DFT results

At the r²SCAN level, a neutral missing Sr atom in tetragonal SrTeO4 (I41/a, tetragonal) (24-atom cell, μ_i = μ_i(pure element)) shows an E_form of 12.1 eV.